DFT results

Within r²SCAN+rVV10, a free-standing (111) film of 3 cation layers cut from monoclinic (P21/c) ZrO2 (in-plane lattice relaxed, with areas as cut, bare) (remark: not checked against measurements) is found to have an average surface M–O_2c bond length of 1.99 angstrom, an average Bader charge of 2-fold coordinated surface O of -1.26 e, an average surface M–O_3c bond length of 2.14 angstrom, an average Bader charge of 3-fold coordinated surface O of -1.34 e, an average surface M–O_4c bond length of 2.21 angstrom and an average Bader charge of 4-fold coordinated surface O of -1.35 e. a free-standing (011) slab of nonpolar orthorhombic (Pbcn) HfO2 with 3 cation layers (indexed on a 4.9 × 5.7 × 5.2 Å cell, bare) was studied in r²SCAN+rVV10 (remark: not checked against measurements; the film left that phase as it relaxed, and what it became depends on the search), where its average surface M–O_2c bond length equals 1.96 angstrom, its average Bader charge of 2-fold coordinated surface O equals -1.24 e, its average surface M–O_3c bond length equals 2.09 angstrom, its average Bader charge of 3-fold coordinated surface O equals -1.31 e, its average surface M–O_4c bond length equals 2.19 angstrom and its average Bader charge of 4-fold coordinated surface O equals -1.36 e. an unsupported (100) nanosheet comprising 6 cationic layers of m-Hf0.5Zr0.5O2 (P21/c) (Hf and Zr in alternate planes, at +3% biaxial strain, bare) was studied in r²SCAN+rVV10 (remark: not checked against measurements), where its average surface M–O_2c bond length equals 1.98 angstrom, its average Bader charge of 2-fold coordinated surface O equals -1.21 e, its average surface M–O_4c bond length equals 2.28 angstrom and its average Bader charge of 4-fold coordinated surface O equals -1.38 e.